SSb2Zn (R3m)
functional: PET-OMAD-S+D3(BJ) (machine-learned potential)
bulk modulus K: 44 GPa

AuInBi (P63mc)
functional: PET-OMat-S (machine-learned potential)
bulk modulus K: 51 GPa

LuCoZn (Imma)
functional: PET-OMat-S (machine-learned potential)
bulk modulus K: 102 GPa

CuIrTa (Cmcm)
functional: HSE06
bulk modulus K: 241 GPa